DFT results

Q: What does TASK give for C on Si's site with added H near the SiO₂/4H-SiC(112̄0) interface (d = 2.3 Å into 4H-SiC from interface 1) (remark: one site in one model; the same calculation in HSE06 missed its lab check)?
A: The thermodynamic charge-state transition energy (0/-1) measured from the valence band top of 4H-SiC is 2.47 eV.